formula  space group  system  functional  remark  result
Sb3Te4  P63/m  -  LDA  doubtful: it relaxed to a cell whose proportions differ from the given one's by over 8%  E_form 0.06 eV/atom
Ti2TaBa3O9  P-3m1  -  HSE06  -  density of states N(E) averaged over approximately EF ± 0.4 eV 0.187 states/eV per atom
Ca2Zn4S5Te  P3  -  PBEsol  -  reciprocal of the direction-averaged inverse hole effective mass 0.586 m_e
YCaB2Se6  R-3  -  r2SCAN  -  E_form -0.94 eV/atom
Ta4Al2CN  P312  -  r2SCAN  -  calculated band gap 0.00 eV
Ta3Ba4NaO12  Im-3m  shear strain of +3% between the [110] and [001] directions  MACE-MPA-0 (machine-learned potential)  -  E_strained − E_unstrained 3.167 meV per atom; τ 2.294 GPa
TiNi7  P-6m2  -  MS-B86bl  -  V/N 11.0 Å³ per atom
Li2SrSe2  I41/amd  -  SevenNet-0+D3(BJ) (machine-learned potential)  -  V/N 24.4 Å³ per atom
zinc silicon phosphide  Pna21  uniaxial strain ∥ [100]: +1.5%, transverse dimensions constant  r2SCAN  -  optical transition energy (median) 4.797 eV; E_strained − E_unstrained 2.220 meV per atom; uniaxial stress (+ tensile, − compressive) 2.624 GPa
orthorhombic beryllium silicon nitride  Pna21  under biaxial strain of -1.5% in the (010) plane, other dimensions fixed  DD-r2SCANH  -  calculated lowest direct bandgap 7.635 eV
Al6PSb5  Pmmm  -  BEEF-vdW  -  calculated band gap 0.00 eV
In2YRbBr6  R3  -  revPBE0  -  calculated lowest direct bandgap 4.991 eV